Computed values

At the r²SCAN level, Ti2Mo2C3 (C2/m) shows a quadrupole coupling size (Mo) of 3.97 MHz and a highest NQR line (Mo) of 1.19 MHz.
According to HSE06, four-layer Aurivillius strontium bismuth titanate (Cmc21) has a calculated band gap of 4.09 eV.
At the r2SCAN+U level, Li5Ni3Mn2O10 (P-1) shows a mean Bader basin volume (Li) of 2.8 Å³, a mean Bader basin volume (Ni) of 8.0 Å³, a mean Bader basin volume (Mn) of 6.6 Å³ and a mean Bader basin volume (O) of 11.8 Å³.
According to r2SCAN+rVV10, Na2TlYI6 (R3) has a mean Bader basin volume (Na) of 10.2 Å³, a mean Bader basin volume (Tl) of 33.4 Å³, a mean Bader basin volume (Y) of 16.1 Å³ and a mean Bader basin volume (I) of 54.2 Å³.
At the r2SCAN+rVV10 level, K4LaTb3Se8 (R-3m) shows an energy above hull of 7 meV/atom and a density of 4.95 g/cm³.
At the r²SCAN level, CaLaPd4Ga2 (P-6m2) shows an interband ε2 (0.5 eV) of 93, an interband ε2 (0.75 eV) of 39, an interband ε2 (1 eV) of 18, an interband ε2 (1.25 eV) of 11, an interband ε2 (1.5 eV) of 8.9 and an interband ε2 (2 eV) of 7.7.
At the r2SCAN+rVV10 shifted to the HSE06 gap level, Ca3GaAs3 (P63/m) shows a refractive index at 589 nm (across c) of 3.85 and a refractive index at 589 nm (along c) of 3.02.
According to r²SCAN, Rh4Zn3Sn (R-3m) has a mean interband ε2 from 800 to 2500 nm of 17.
At the r²SCAN level, Ti5Ge2As2 (Cmce) shows a states at the Fermi level per eV per atom of its element (Ti 3d) of 0.54, a states at the Fermi level per eV per atom of its element (Ge 4s) of 0.004, a states at the Fermi level per eV per atom of its element (Ge 4p) of 0.046, a states at the Fermi level per eV per atom of its element (As 4s) of 0.002 and a states at the Fermi level per eV per atom of its element (As 4p) of 0.041.
According to r²SCAN, V3Pd13 (Amm2) has a nearest neighbours (V–Pd) of 2.63 Å and a nearest neighbours (Pd–Pd) of 2.66 Å.
According to r²SCAN, BaSrAg2Zn2 (P-3m1) has a permittivity at 633 nm (ε1) of -11 and a permittivity at 633 nm (ε2) of 11.
According to r²SCAN, CsKCN2 (Cm) has a volume of 21.9 Å³ per atom.